Sn3Si5GeC3 (Cm) by HSE03 → energy of mixing ΔE_mix (reference states: SnGe2C and SnSi2C, both in space group R3m) 18.77 meV per atom